crystal  space group  method  result
K2S6Tc3  No. 15  r²SCAN  energy above hull (E_hull) 0.0 meV per atom; atomisation energy per atom 4.48 eV per atom; D_calc 3.90 g/cm^3
F2O6P2Sb  No. 147  r2SCAN+rVV10 shifted to the HSE06 gap  static refractive index n(0) 1.73; clamped-ion dielectric permittivity ε(∞) 2.98; real refractive index (589 nm) 1.71; long-wavelength birefringence 0.011; birefringence at 589 nm 0.115; direct optical absorption onset E_onset at 1 μm⁻¹ 1.47 eV
eta-Hf3N2  R-3m  r²SCAN  average volume per atom 13.9 Å^3/atom
C2H6ClNO4S2  No. 14  r2SCAN+rVV10  energy above hull (E_hull) 374 meV per atom; atomisation energy per atom 3.80 eV per atom; D_calc 1.94 g/cm^3
Ag2Al  No. 8  r²SCAN  plasma energy ħω_p 6.77 eV; square root of the mean-square Fermi velocity 10.8 ×10⁵ m/s; interconnect figure of merit ρλ 12.1 ×10⁻¹⁶ Ω m²; minimum plasma energy ħω_p 6.30 eV; Drude plasma energy (maximum over directions) 7.08 eV; ρλ along the most favorable axis 11.2 ×10⁻¹⁶ Ω m²
Ba2Pd2Sb  No. 15  r2SCAN+rVV10  Sb 5p orbital occupancy per atom 4.3; mean energy of the filled antimony 5p states measured from the Fermi level -2.52 eV
Mg4Pt5V  No. 123  r²SCAN  plasma energy ħω_p 4.05 eV; square root of the mean-square Fermi velocity 5.34 ×10⁵ m/s; interconnect figure of merit ρλ 17.8 ×10⁻¹⁶ Ω m²; minimum plasma energy ħω_p 3.04 eV; Drude plasma energy (maximum over directions) 4.47 eV; ρλ along the most favorable axis 15.0 ×10⁻¹⁶ Ω m²
Cl6KNpV  No. 163  r2SCAN+U  energy above hull (E_hull) 49 meV per atom; D_calc 3.26 g/cm^3